DFT-r2SCAN predicts that Cs<sub>2</sub>AgHgF<sub>6</sub> (I4/mmm) has a total magnetic moment per atom of 0.00 Bohr magnetons per atom.
DFT-r2SCAN gives TmScF6 (P-6) (remark: 4f moments left out) a total magnetic moment per atom of 0.00 Bohr magnetons per atom.
DFT-PBE predicts that ZrNi<sub>2</sub>P<sub>2</sub> (I4/mmm) has a total magnetic moment per atom of 0.00 Bohr magnetons per atom.
r2SCAN+U gives CsMn2F6 (Pmmm) a total magnetic moment per atom of 0.00 Bohr magnetons per atom.
DFT-PBE predicts that W<sub>2</sub>Co<sub>3</sub>Si (P6<sub>3</sub>/mmc) has a total magnetic moment per atom of 0.00 Bohr magnetons per atom.
r2SCAN+U gives BaNi<sub>3</sub>O<sub>6</sub> (P-31m) a total magnetic moment per atom of 0.00 Bohr magnetons per atom.
DFT-r2SCAN gives Cs<sub>3</sub>RhTl<sub>2</sub>Pb<sub>2</sub> (P4/mmm) a total magnetic moment per atom of 0.00 Bohr magnetons per atom.
DFT-HSE06 gives Pb<sub>2</sub>Cl<sub>3</sub>F (C2) a total magnetic moment per atom of 0.00 Bohr magnetons per atom.
DFT-r2SCAN predicts that ScUO4 (Ibam) (remark: the magnetic order is undecided) has a total magnetic moment per atom of 0.17 Bohr magnetons per atom.
DFT-PBE gives PbBr<sub>2</sub> (Cmce) a total magnetic moment per atom of 0.00 Bohr magnetons per atom.
r2SCAN+U predicts that Na2Mn2GaO4F (R-3m) has a total magnetic moment per atom of 0.00 Bohr magnetons per atom.
DFT-PBEsol predicts that Ra2AcBiO6 (R-3) has a total magnetic moment per atom of 0.00 Bohr magnetons per atom.
DFT-PBE gives Li<sub>2</sub>Ni<sub>3</sub>Al<sub>7</sub> (P-3m1) a total magnetic moment per atom of 0.00 Bohr magnetons per atom.
DFT-HSE06 predicts that SrCaSe<sub>2</sub> (I4<sub>1</sub>/amd) has a total magnetic moment per atom of 0.00 Bohr magnetons per atom.
r2SCAN+U gives Sr<sub>2</sub>Mn<sub>2</sub>O<sub>5</sub> (Cmcm) a total magnetic moment per atom of 0.00 Bohr magnetons per atom.
DFT-r2SCAN predicts that Mn<sub>6</sub>FeRu (R-3m) has a total magnetic moment per atom of 1.16 Bohr magnetons per atom.
DFT-r2SCAN gives CaAu<sub>4</sub>Cd<sub>2</sub> (I4/mmm) a total magnetic moment per atom of 0.00 Bohr magnetons per atom.
DFT-PBE gives KCr<sub>5</sub>Te<sub>8</sub> (C2/m) a total magnetic moment per atom of 0.21 Bohr magnetons per atom.
DFT-r2SCAN predicts that La<sub>2</sub>NiVO<sub>6</sub> (P2<sub>1</sub>/c) (remark: the magnetic order is undecided) has a total magnetic moment per atom of 0.30 Bohr magnetons per atom.
r2SCAN+rVV10 gives Cs<sub>2</sub>MnPdF<sub>6</sub> (Fm-3m) a total magnetic moment per atom of 0.30 Bohr magnetons per atom.
r2SCAN+rVV10 predicts that CaSn(OH)<sub>6</sub> (R3) has a total magnetic moment per atom of 0.00 Bohr magnetons per atom.
r2SCAN+rVV10 predicts that Mg<sub>4</sub>CrAsSe<sub>3</sub> (P4/nmm) has a total magnetic moment per atom of 0.00 Bohr magnetons per atom.
DFT-r2SCAN gives NaEuCu2F8 (I422) a total magnetic moment per atom of 0.67 Bohr magnetons per atom.
DFT-r2SCAN predicts that TaW<sub>3</sub>SiP (C2) has a total magnetic moment per atom of 0.00 Bohr magnetons per atom.
DFT-r2SCAN gives Eu2(SO4)3 (C2) a total magnetic moment per atom of 0.71 Bohr magnetons per atom.
r2SCAN+rVV10 predicts that RbRhTe<sub>3</sub> (P6<sub>3</sub>/mmc) has a total magnetic moment per atom of 0.12 Bohr magnetons per atom.
DFT-PBE gives Ta<sub>2</sub>MoN (P6<sub>3</sub>/mmc) a total magnetic moment per atom of 0.00 Bohr magnetons per atom.
r2SCAN+rVV10 predicts that SrPbHf<sub>2</sub>O<sub>6</sub> (Imm2) has a total magnetic moment per atom of 0.00 Bohr magnetons per atom.
DFT-r2SCAN gives TiMoC<sub>2</sub> (R-3m) a total magnetic moment per atom of 0.00 Bohr magnetons per atom.
DFT-r2SCAN gives NH<sub>4</sub>(HF)<sub>2</sub>F (Imm2) a total magnetic moment per atom of 0.00 Bohr magnetons per atom.
DFT-r2SCAN gives K<sub>2</sub>NbS<sub>3</sub> (C2/m) a total magnetic moment per atom of 0.00 Bohr magnetons per atom.
DFT-r2SCAN predicts that Li<sub>2</sub>ZrWN<sub>4</sub> (I-4) has a total magnetic moment per atom of 0.00 Bohr magnetons per atom.